trigonal NbO$_6$Si$_2$ (P$\bar{3}$1m, #162) / PBEsol / computed band gap: 0.00 eV
monoclinic BiLaO$_4$ (C2/c, #15), +1% uniaxial strain along [010] / HSE06 / computed band gap: 2.65 eV